First-principles data

DFT-PBEsol predicts that AlGaInP3 (space group P3m1) has a formation energy per atom of -0.37 eV atom⁻¹.
LAK predicts that As2BeCs4 (space group R-3m) has a formation energy per atom of -0.52 eV atom⁻¹.